TaRhCo4 (F-43m) | DFT-r2SCAN (remark: doubtful) | formation energy -0.19 eV per atom
PdCoTi$_{4}$ (Cmmm) | DFT-r2SCAN | formation energy -0.31 eV per atom